Compound	Space group	Case	Theory	Remark	Phonon thermal conductivity at room temperature with the defect's mass mismatch but unchanged force constants [W/(m K)]	Phonon thermal conductivity at room temperature with defect-induced force-constant changes but no mass difference [W/(m K)]
4H-SiC	P63mc	Hf on C's site, 4H polytype, hexagonal (h) C site, neutral, Hf relaxed off the site, like an interstitial beside a vacancy, 1e20 defects/cm³, averaged over directions	PBEsol (partly with r²SCAN force constants) + T-matrix and Boltzmann transport	the same calculation in r2SCAN missed its lab check; from a small supercell, whose images affect the defect strongly; rough, as it relaxed to another structure than r2SCAN's; that move may be an artifact of one k-point; rough, as its distortion may be an artifact of one k-point	128	131